Calculated properties

| crystal | symmetry | method | theoretical difference between the minimum direct gap and the fundamental gap with the TASK functional [eV] |
|---|---|---|---|
| Ruddlesden–Popper Ba3Zr2O7 | - | TASK | 0.06 |
| CuScSe2 | C2/m | TASK | 0.06 |
| BaCdO2 | P3_121 | TASK | 0.01 |
| Ba2HfTiO6 | P4mm | TASK | 0.04 |
| Ba2CuScO4 | P4/mmm | TASK | 0.06 |
| rock-salt SrO | Fm-3m | TASK | 0.08 |
| aluminum arsenide (AlAs) | - | TASK | 1.35 |
| strontium zinc oxide (SrZnO2) | P3_121 | TASK | 0.01 |
| Ba4Cu2Sc2O9 | Fmmm | TASK | 0.05 |
| Ca3Al2As4 | C2/c | TASK | 0.00 |
| Sr2CaO3 | P-3m1 | TASK | 0.17 |
| melilite-type Ba2MgGe2O7 | - | TASK | 0.11 |